Calculated properties

Q: What does DFT (LDA) give for trigonal InScTe$_{2}$ (space group P$\bar{3}$m1) (1/1 SL)?
A: The density of states within about 0.4 eV of the Fermi energy is 0.184 states/eV per atom.